Computed values

Task: estimate the r2SCAN result for Ba2CdSeO6 in Fm-3m.
Answer: density 6.84 g cm⁻³, energy relative to competing phases 37 meV/atom and E_coh 4.38 eV atom⁻¹

Task: estimate the r²SCAN+rVV10 result for the (0001) surface plane of scandium(III) telluride in R-3m.
Answer: surface energy per unit area 0.15 J m-2

Task: estimate the the study of a defect (r²SCAN, against HSE06's band edges) result for Ag_i in monoclinic calcium gallate.
Answer: E_form (mid-gap Fermi level, growth conditions favoring the defect) 1.07 eV and E_f(Ag_i) at E_F = E_VBM + E_g/2 with μ_Ag at its elemental value 1.07 eV

Task: estimate the r2SCAN result for MgWN2 in P-6m2.
Answer: atomic volume 9.8 Å³/atom

Task: estimate the r2SCAN result for MnIr3 in P63/mmc.
Answer: atomic volume 13.9 Å³/atom

Task: estimate the r2SCAN result for thulium hafnate in Ama2.
Answer: shear elastic modulus 99 GPa and Young modulus 250 GPa

Task: estimate the r2SCAN result for La8Sn3BiON2F in P21.
Answer: formation enthalpy -1.66 eV atom⁻¹

Task: estimate the r²SCAN+rVV10 result for BeNiF6 in P21/c.
Answer: bulk modulus B 33 GPa

Task: estimate the r2SCAN result for the (11-1) surface plane of Mo3GaSi5 in C2.
Answer: surface energy per unit area 2.12 J m-2

Q: What does HSE06 give for Gd7GaNbV7O32 in Cm?
A: The density is 5.48 g cm⁻³ and the energy relative to competing phases is 58 meV/atom.

Q: What does r²SCAN+rVV10 give for Ge4Te3Se in R3m?
A: The lowest formation energy of an A_B + B_A antisite defect pair is 1.23 eV.

Q: What does r2SCAN give for ScZr7Al6 in P-6m2?
A: The bulk modulus B is 109 GPa.

Q: What does r2SCAN give for VBO4 in P21/c?
A: The shear elastic modulus is 16 GPa and the Young modulus is 28 GPa.

Task: estimate the r2SCAN result for the (10-10) surface of NiAs-type MgSe in P63/mmc.
Answer: surface energy per unit area 0.69 J m-2

Task: estimate the r²SCANh result for Bi2Ti5Sn17O48 in P1.
Answer: formation enthalpy -2.08 eV atom⁻¹

Task: estimate the r²SCANh result for CeAl2N3 in Cmc21 (remark: the magnetic order is undecided).
Answer: maximum local magnetic moment 0.93 Bohr magnetons, magnetization 0.00 T and energy advantage of parallel spin alignment over the best alternative arrangement -1 meV per magnetic atom

Q: What does r2SCAN give for Zr2In in P63/mmc?
A: The atomic volume is 22.4 Å³/atom.

Task: estimate the r2SCAN result for Sc3ZrCo2Ga2 in Pn-3m.
Answer: magnetization M 0.27 μB/atom

Task: estimate the r2SCAN result for YNb2C3 in P-3m1.
Answer: formation enthalpy -0.58 eV atom⁻¹

Task: estimate the r2SCAN result for Cu9Mg2GaSn4Te16 in P-4.
Answer: atomic volume 29.2 Å³/atom

Q: What does r2SCAN give for hafnium titanate in C2?
A: The magnetization M is 0.00 μB/atom.

Task: estimate the r²SCAN+rVV10 result for Ti4SeS in P4mm.
Answer: density 4.75 g cm⁻³, energy relative to competing phases 140 meV/atom, E_coh 5.20 eV atom⁻¹ and N(E_F) 0.22 per eV per atom

Q: What does r2SCAN give for Ta10C9 in R-3m?
A: The calculated band gap E_g is 0.00 eV.

Task: estimate the r2SCAN result for Ca2CuGa3P4 in R3m.
Answer: bulk modulus B 76 GPa

Q: What does r²SCAN+rVV10 give for the (001) surface plane of silver tetraiodomercurate in P2/m?
A: The VBM depth below vacuum is 5.62 eV.

Task: estimate the r²SCAN+rVV10 result for Hg2Mo2O7 in P-1.
Answer: density 7.31 g cm⁻³, energy relative to competing phases -10 meV/atom and E_coh 4.70 eV atom⁻¹

Task: estimate the r2SCAN result for ThSiS4 in I41/acd.
Answer: magnetization M 0.00 μB/atom

Task: estimate the r²SCAN+rVV10 result for Ag7ZnMnIn7Te12Se4 in P1.
Answer: maximum local magnetic moment 4.29 Bohr magnetons, magnetization 0.00 T and energy advantage of parallel spin alignment over the best alternative arrangement -4 meV per magnetic atom

Task: estimate the HSE06 result for inverse spinel copper(II) gallate in P4122.
Answer: magnetization M 0.00 μB/atom

Q: What does r²SCAN0 give for MnAl7Nb8O31F in Pm (remark: the magnetic order is undecided)?
A: The maximum local magnetic moment is 4.00 Bohr magnetons.

Task: estimate the r2SCAN result for the (22-1) surface plane of Pb15NiS32 in C2 (spin polarization neglected).
Answer: surface energy per unit area 0.24 J m-2

Q: What does r²SCAN, with faces that a learned potential relaxed and DFT didn't give for Ba4IrO6 in R-3c?
A: The E_form of a 5 nm particle from MLFF-relaxed slabs not re-relaxed in DFT is -2.251 eV atom⁻¹.